Simulation summary

Compound  Case  Theory  Remark  Core-level S 2p3/2 binding energy (from the Fermi level, calibrated to one measured line) [eV]
Ru(0001) (clean surface)  S atom (bonded to H and C, and to 2 Ru of the surface) of intact adsorbed BuSH, adsorbate coverage of 0.99 per nm²  PBEsol ΔSCF on r2SCAN+rVV10 geometries  its lab check passed, but had no case like this; at best metastable, as a reacted form is lower  163.98